| Compound | Symmetry | Case | Theory | Remark | Result |
|---|---|---|---|---|---|
| Mg4NiO5 (magnesium nickel oxide) | C2/m, monoclinic | - | HSE | - | largest atomic spin magnetic moment 1.729 μ_B |
| InGa3N2As2 | Cmm2 | neutral Ga vacancy (site 1 of 2), 32-atom cell, from the pure elements | r2SCAN+SOC | doubtful: it includes the strain energy of another functional's geometry | formation energy E_f 1.64 eV |
| Li2NiO3 (lithium nickel oxide) | C2/m, monoclinic | (010) slab, 8.4 Å film | EV93 | doubtful: the run may have ended in a false, metastable or unconverged electronic or spin state | WF 4.90 eV |
| Mg4RhNi intermetallic | P4/mmm, tetragonal | (110) slab, 6.6 Å film | HSEsol | doubtful: it includes the strain energy of another functional's geometry | γ_surf 1.36 J/m^2 |
| V5Ga3 | I-4m2 | (100) surface, 5.5 Å film | r2SCAN+SOC | doubtful: it includes the strain energy of another functional's geometry | γ_surf 2.39 J/m^2 |
| BaMnFeAs2 (barium manganese iron arsenide) | I-4m2, tetragonal | (100) slab, 7.9 Å film | r2SCAN+rVV10 | - | electronic DOS in a window of about ±0.2 eV centered on the Fermi energy 0.538 states/eV per atom; largest atomic spin magnetic moment 3.893 μ_B |
| TaNb2C2 | R-3m | - | r2SCAN+SOC | - | electronic DOS in a window of about ±0.2 eV centered on the Fermi energy 0.337 states/eV per atom |
| Rh2Zn4GeSi | P-6m2, hexagonal | (11-20) slab, 8.1 Å film | PET-OMat-S (machine-learned potential) | doubtful: the cells may differ in a second way, such as a distortion that only some of them made, so their differences needn't come from the stated change | γ_surf 1.10 J/m^2 |
| CdZn3Se2Te2 | P3m1 | - | GGA-PBEsol | - | volume per atom 26.5 Å³ per atom |
| K5HBr4 | I4/mmm, tetragonal | - | r²SCAN | - | unit-cell parameter a 4.617 Å; length of lattice vector c 32.24 Å |
| Y2CdGe2 | P4/mbm | - | optPBE-vdW | - | electronic DOS in a window of about ±0.4 eV centered on the Fermi energy 0.319 states/eV per atom |
| CaRh6As4 (calcium rhodium arsenide) | P-6m2, hexagonal | Zn_{As} defect (9-fold site), 1 in 12 | r²SCAN | - | electronic DOS in a window of about ±0.4 eV centered on the Fermi energy 0.462 states/eV per atom |
| Te2As2S | R-3m, rhombohedral | atomically thin sheet, 1 layer | HSE06+D3 | - | calculated lowest direct bandgap 1.466 eV; reciprocal of the direction-averaged inverse hole effective mass 0.356 m_e |
| Sr3Pd2Al9 intermetallic | Immm, orthorhombic | - | PET-OMAD-S (machine-learned potential) | - | formation energy -0.42 eV/atom |
| Fe2BiSb3F16 | Cm | - | r²SCAN | - | largest atomic spin magnetic moment 3.579 μ_B; FeBi2F8–FeSb2F8 mixing energy (C2/m endmembers as reference) 9.330 meV atom⁻¹ |
| Nb14VPt | P4/mmm | neutral Nb vacancy (site 4 of 5), 32-atom cell | r²SCAN | - | electronic DOS in a window of about ±0.4 eV centered on the Fermi energy 1.001 states/eV per atom |
| Li8Be4Sn3Ge (lithium beryllium tin germanide) | P-43m, cubic | - | HSEsol | - | reciprocal of the direction-averaged inverse hole effective mass 0.100 m_e |
| FeMnAl2 intermetallic | P4/mmm, tetragonal | V_{Fe}⁰ defect, 32-atom cell, from the pure elements | PET-OMat-S (machine-learned potential) | - | formation energy E_f 0.98 eV |
| L12 AgCu3 | Pm-3m | - | r²SCAN | - | unit-cell parameter a 3.731 Å |
| La6CoZn2 intermetallic | P-62m, hexagonal | - | r2SCAN+SOC | - | electronic DOS in a window of about ±0.4 eV centered on the Fermi energy 1.146 states/eV per atom |
| Pt4CuGa | C2/m | (100) surface, 16.5 Å film | HSE | - | electronic DOS in a window of about ±0.2 eV centered on the Fermi energy 0.394 states/eV per atom |
| NbAu2Zn3 | P4/mmm | (101) surface, 11.1 Å film | HSE | - | electronic DOS in a window of about ±0.2 eV centered on the Fermi energy 0.410 states/eV per atom |
| Fe4Al3 intermetallic | - | (001)-oriented film, about 10 Å thick ({100} on the underlying cubic axes), with In for the outermost Al | GGA-PBEsol | - | mean nearest-neighbor separation 2.516 Å; thickness t measured between outermost atomic centres 8.802 Å; substituent–host NN distance in the slab 2.722 Å |
| BaCuSeF | P4/nmm | (100) surface, 4.2 Å film | DFT-LDA | doubtful: it includes the strain energy of another functional's geometry | γ_surf 0.71 J/m^2 |
| HgZn2Se2Te | P3m1 | - | MS0 | doubtful: the gap is so narrow that the bands may be inverted | reciprocal of the direction-averaged inverse hole effective mass 0.077 m_e |
| Zr5Ti2N7 (zirconium titanium nitride) | R-3m, rhombohedral | - | SCAN+rVV10 | - | electronic DOS in a window of about ±0.4 eV centered on the Fermi energy 0.347 states/eV per atom |
| CrFe2Rh intermetallic | I4/mmm, tetragonal | - | GGA-PBEsol | doubtful | isotropic aggregate VP 5.469 km s⁻¹; polycrystalline transverse sound velocity 3.488 km s⁻¹; θD from the mean sound velocity 501.2 K |
| Ag2AlF5 (silver aluminum fluoride) | Immm, orthorhombic | - | HSE | - | volume per atom 13.7 Å³ per atom |
| Nb5IrRh4 | P4/mmm | (101) surface, 11.2 Å film | r2SCAN+D3(BJ) | - | WF 4.07 eV |
| Zr2TaWC4 (zirconium tantalum tungsten carbide) | P2/m, monoclinic | Ta_{W}⁰ defect, 32-atom cell | r2SCAN+SOC | - | electronic DOS in a window of about ±0.4 eV centered on the Fermi energy 0.280 states/eV per atom |
| Ga6As5Sb | Pmm2, orthorhombic | Si_{As} defect (site 2 of 3), 1 in 20 | PBEsol+D3(BJ) | doubtful: it includes the strain energy of another functional's geometry | substitutional energy 0.93 eV |
| RbAgO2 (rubidium silver oxide) | Cmcm, orthorhombic | (100) slab, 4.6 Å film | r²SCAN | - | calculated electronic band gap 1.51 eV |